Computed values

gas-phase ion-pair dissociation e⁻ + SnHI₃ → SnI₃⁺ + H⁻ + e⁻
functional: B2GP-PLYP-D3(BJ)//ωB97X-D3(BJ)
remark: not checked against measurements
thermochemical onset at 0 K: 9.67 eV

the gas-phase dissociative ionization e⁻ + SiCl(NHMe) → SiCl⁺ + NHMe + 2 e⁻
functional: ωB97M-V//ωB97X-D3(BJ)
remark: not checked against measurements
thermochemical onset at 0 K: 11.46 eV

Se(NCO)⁺ formation from gas-phase SeH(NCO) (e⁻ + SeH(NCO) → Se(NCO)⁺ + H + 2e⁻)
functional: ωB97M-V//ωB97X-D3(BJ)
remark: not checked against measurements
thermochemical onset at 0 K: 11.99 eV

the gas-phase ion-pair formation e⁻ + SnF2(OH) → SnF2⁺ + OH⁻ + e⁻
functional: B2GP-PLYP-D3(BJ)//ωB97X-D3(BJ)
remark: not checked against measurements
thermochemical onset at 0 K: 10.90 eV

gas-phase ion-pair formation e⁻ + ZnEtCl → ZnCl⁻ + C2H5⁺ + e⁻
functional: B2GP-PLYP-D3(BJ)//ωB97X-D3(BJ)
remark: not checked against measurements
thermochemical onset at 0 K: 8.88 eV

HfCl₂Br⁺ formation from gas-phase HfCl₂Br₂ (e⁻ + HfCl₂Br₂ → HfCl₂Br⁺ + Br + 2e⁻)
functional: ωB97M-V//ωB97X-D3(BJ)
remark: not checked against measurements
thermochemical onset at 0 K: 12.16 eV

gas-phase dissociative electron attachment e⁻ + SiPhCl2 → SiCl2⁻ + Ph
functional: B2GP-PLYP-D3(BJ)//ωB97X-D3(BJ)
remark: not checked against measurements
thermochemical onset at 0 K: 1.41 eV

gas-phase dissociative ionization e⁻ + W(iPr)Cl5 → W(iPr)Cl4 + Cl⁺ + 2 e⁻
functional: r2SCAN-D4//ωB97X-D3(BJ)
remark: not checked against measurements
thermochemical onset at 0 K: 15.19 eV

loss of Cl⁻ from SnF₂Cl on gas-phase electron attachment to leave neutral SnF₂
functional: B2GP-PLYP-D3(BJ)//ωB97X-D3(BJ)
remark: not checked against measurements
thermochemical onset at 0 K: -2.05 eV

gas-phase dissociative electron attachment e⁻ + ScCl2(NHMe) → ScCl(NHMe)⁻ + Cl
functional: ωB97M-V//ωB97X-D3(BJ)
remark: not checked against measurements
thermochemical onset at 0 K: 4.35 eV

the gas-phase dissociative electron attachment e⁻ + NMe3 → NMe2⁻ + CH3, parent molecule: trimethylamine
functional: PBE0-D3(BJ)//ωB97X-D3(BJ)
remark: not checked against measurements
thermochemical onset at 0 K: 2.76 eV

gas-phase dissociative ionization e⁻ + Cu(acac)2 → Cu(acac)⁺ + acac + 2 e⁻, acac: acetylacetonato
functional: B2GP-PLYP-D3(BJ)//ωB97X-D3(BJ)
remark: not checked against measurements
thermochemical onset at 0 K: 11.03 eV

the gas-phase ion-pair formation e⁻ + TiCl3(NH2) → TiCl3⁺ + NH2⁻ + e⁻
functional: ωB97M-V//ωB97X-D3(BJ)
remark: not checked against measurements
thermochemical onset at 0 K: 11.71 eV

ion-pair production in the gas phase (e + AlF₂(NH₂) → AlF₂⁺ + NH₂⁻ + e)
functional: PBE0-D3(BJ)//ωB97X-D3(BJ)
remark: not checked against measurements
thermochemical onset at 0 K: 12.66 eV

the gas-phase dissociative ionization e⁻ + IrS2 → IrS⁺ + S + 2 e⁻
functional: PBE0-D3(BJ)//ωB97X-D3(BJ)
remark: not checked against measurements
thermochemical onset at 0 K: 12.83 eV

the gas-phase dissociative ionization e⁻ + YCl3(PH3) → YCl2(PH3) + Cl⁺ + 2 e⁻
functional: B2GP-PLYP-D3(BJ)//ωB97X-D3(BJ)
remark: not checked against measurements
thermochemical onset at 0 K: 18.71 eV